Computed values

According to r2SCAN, Ir4OsMnRe2 (space group Pmma) has a bulk modulus of 331 GPa.
According to r2SCAN, ZrTh3Li8Te12(26-1) surface (space group C2) has a surface energy of 0.34 J/m2.